Calculated properties

Cr at the Cu/TiN coincidence phase boundary with (111) planes facing each other and N-terminated TiN, most open Cu site, solute density 1/0.66 nm⁻², coincidence cell 4:3, twist 30°, ε(TiN) = -2.4%, -2.4% by r²SCAN (remark: not checked against measurements; an idealized interface, with no sites tried inside the TiN; the two sides sheared, so it depends on the coverage) -> segregation energy ΔE_seg from a bulk Cu substitutional site (negative if bound) -0.02 eV